At the r²SCAN level, Ru5Al4Si (P4/mmm) (remark: metallic, and in good metals electrons carry most of the heat) shows a K/μ of 1.90, a speed of sound (longitudinal) of 6.98 km/s, a S-wave velocity VS of 3.88 km/s, an average sound velocity of 4.32 km/s, a Debye temperature TD of 547 K and a minimum lattice thermal conductivity κ_min of 1.5 W/(m K).
According to r²SCAN, Zr4TiZn7 (P-1) has a first-neighbor distance r(Zn–Zn) of 2.38 Å, a Ti–Zn nearest-neighbor distance of 2.74 Å and a Zr–Zn nearest-neighbor distance of 2.76 Å.